PbBePSb (Cc), at the lattice parameters of BeSnPSb; HSE06; calculated bandgap: 0.00 eV